First-principles data

crystal & case & theory & remark & vertical transition level relative to the a-InGaZnO$_{4}$ valence band maximum, q = +2 → +1 [eV] & structural relaxation energy after vertical charging, q = +2 to q = +1 [eV] & ΔQ between the relaxed geometries of charge states +2 and +1 [amu^½ Å] \\
\hline
interstitial O near the interface of amorphous SiO2 on amorphous InGaZnO4 & 1.2 Å into the amorphous InGaZnO4 from interface 1, bonded to 1 In + 1 O at charge +2, bonded to 2 Ga + 1 In at charge -2 & HSE06 & one site in one model; includes a wider rearrangement of the stack; not converged with the cell's size; this method missed its lab check; includes rebonding & 3.15 & 2.04 & 20.0 \\